compound & system & functional & remark & ΔE$_{B}$(O 1s, initial state) with respect to the pristine-film O average [eV] & O 1s binding energy shift in the initial-state approximation, relative to the same atom without the defect [eV] \\
\hline
amorphous InGaZnO4 (cooled at 3 K/ps) & O atom (bonded to 1 In, 1 Ga and 2 Zn; 2.88 Å from the defect) at an O vacancy holding two H (charge 0; as two H on metals; the missing O was bonded to 3 Ga; nearest metals Ga at 1.6 Å, Ga at 2.1 Å, Ga at 2.8 Å, Ga at 2.9 Å and Zn at 3.3 Å) & r2SCAN & not checked against measurements; a learned potential made the glass; includes a lasting rearrangement of the glass; with the core hole its sign may differ & 0.06 & -0.11 \\